Simulation summary

Task: estimate the DFT (PBEsol) result for AlMoNbTi3 (I4/mmm).
Answer: lowest optical phonon at the zone centre (negative if imaginary) 89.03 cm⁻¹

Task: estimate the hybrid DFT (HSE06) result for Cd3Mg2S5 (R3m) (under biaxial strain of +0.75% in the (0001) plane).
Answer: calculated band gap 2.69 eV